DFT results

Compound; Case; Functional; Remark; Result
SiO2 on Si(001) (model 2); "Si atom (bonded to 1 H at 1.46 Å, 1 O at 1.66 Å and 2 Si at 2.37 to 2.38 Å; bonded to the added H; 2.6 Å into the Si from the interface) at a regular Si-Si bond with added H and Cl (charge 0; 1.0 Å into the Si from the interface) in a stack"; HSE06 ΔSCF; "atoms' shifts narrowly missed their lab check; one small model of the interface; the frozen core made Si's shifts 12% too large in test molecules"; core-level Si 2p binding-energy shift (relative to the mean line inside the Si without the defect) 1.01 eV
4H-SiC; Cl-on-C substitution next to an O interstitial defect, 4H polytype, charge +1, on the C site with 4 Si at 1.89 Å, atom: Si with 3 C at 1.84 Å and 1 Cl at 2.10 Å, 2.1 Å from the defect; HSE06 ΔSCF on r2SCAN geometries; "such values missed their lab check; the frozen core may make Si's shifts 10 to 20% too large"; "core-level Si 2p binding-energy shift (relative to the same site in the perfect crystal) 1.37 eV; core-level Si 2p binding-energy shift (relative to the mean over Si's sites in the perfect crystal) 1.35 eV"